{"formula": "Li2Pb3HfS6", "sg": "C2/m, No. 12", "xc": "r2SCAN", "electron effective mass [m₀]": 0.83}
{"formula": "BiMnO4", "sg": "Cmcm, No. 63", "xc": "r2SCAN+U", "electron effective mass [m₀]": 2.30}
{"formula": "Ba5As2OS", "sg": "Cmc21, No. 36", "xc": "r2SCAN+rVV10", "electron effective mass [m₀]": 0.38}
{"formula": "Ag4ClF3", "sg": "Pmmn", "xc": "r2SCAN", "electron effective mass [m₀]": 0.38}
{"formula": "Ra2UPuO6", "sg": "Fm-3m, No. 225", "xc": "r2SCAN+U", "electron effective mass [m₀]": 1.70}
{"formula": "RbNdGeS4", "sg": "P21/m", "xc": "r2SCAN+rVV10", "electron effective mass [m₀]": 0.90}
{"formula": "LaHfTaO6", "sg": "P-31c, No. 163", "xc": "r2SCAN", "electron effective mass [m₀]": 3.20}
{"formula": "C10H9Cl2NO3", "sg": "P-1, No. 2", "xc": "r2SCAN+rVV10", "electron effective mass [m₀]": 10.00}
{"formula": "Na2O2·8H2O", "sg": "C2/c, No. 15", "xc": "r2SCAN+rVV10", "electron effective mass [m₀]": 0.78}
{"formula": "half-Heusler HfCoAs", "xc": "r2SCAN", "electron effective mass [m₀]": 1.20}
{"formula": "KCr(C2O4)2·2H2O", "sg": "C2/m, No. 12", "xc": "r2SCAN+U", "electron effective mass [m₀]": 9.60}
{"formula": "SrLaScO4", "sg": "Cmc21, No. 36", "xc": "r2SCAN", "electron effective mass [m₀]": 0.99}
{"formula": "V7Sb3O24", "sg": "P1, No. 1", "xc": "r2SCAN+U", "electron effective mass [m₀]": 7.70}
{"formula": "Ba3ReO5Cl2", "sg": "Cmcm, No. 63", "xc": "r2SCAN", "electron effective mass [m₀]": 13.00}
{"formula": "CsAsP2O8", "sg": "R-3, No. 148", "xc": "r2SCAN", "electron effective mass [m₀]": 1.60}
{"formula": "K2MgCuH5", "sg": "Cmc21, No. 36", "xc": "r2SCAN", "electron effective mass [m₀]": 1.00}
{"formula": "SrLuCuS3", "sg": "Cmcm, No. 63", "xc": "r2SCAN", "electron effective mass [m₀]": 0.59}
{"formula": "Cs2CoCrS4", "sg": "Fddd, No. 70", "xc": "r2SCAN+rVV10", "electron effective mass [m₀]": 5.10}
{"formula": "KTlReCl6", "sg": "P-31c, No. 163", "xc": "r2SCAN+rVV10", "electron effective mass [m₀]": 11.00}
{"formula": "NaLiCuF4", "sg": "Imma", "xc": "r2SCAN", "electron effective mass [m₀]": 9.70}
{"formula": "C11H12ClNO3", "sg": "P-1, No. 2", "xc": "r2SCAN+rVV10", "electron effective mass [m₀]": 8.60}
{"formula": "σ-Ni2P2O7", "xc": "r2SCAN+U", "electron effective mass [m₀]": 16.00}
{"formula": "BaSrBiInO6", "sg": "P42/nnm, No. 134", "xc": "r2SCAN", "electron effective mass [m₀]": 0.35}
{"formula": "Mg2Ga2Se4S", "sg": "P-3m1, No. 164", "xc": "r2SCAN+rVV10", "electron effective mass [m₀]": 0.17}
{"formula": "BaLa3Cr3TiO12", "sg": "Pmmm, No. 47", "xc": "r2SCAN+U", "electron effective mass [m₀]": 3.80}
{"formula": "ordered MnI1.5Cl0.5", "sg": "C2/m, No. 12", "xc": "r2SCAN+U+rVV10", "electron effective mass [m₀]": 1.60}
{"formula": "LiY4AgO8", "sg": "Cmmm, No. 65", "xc": "r2SCAN", "electron effective mass [m₀]": 1.40}
{"formula": "RbGdBeSe3", "sg": "Cmcm, No. 63", "xc": "r2SCAN+rVV10", "electron effective mass [m₀]": 0.91}
{"formula": "Ba2TaN3", "sg": "Cmcm", "xc": "r2SCAN", "electron effective mass [m₀]": 0.68}
{"formula": "KVP2S7", "sg": "C2, No. 5", "xc": "r2SCAN", "electron effective mass [m₀]": 9.80}
{"formula": "SrLa2PtO6", "sg": "P21/c, No. 14", "xc": "r2SCAN", "electron effective mass [m₀]": 2.10}
{"formula": "K2PbTeO6", "sg": "R3", "xc": "r2SCAN", "electron effective mass [m₀]": 0.52}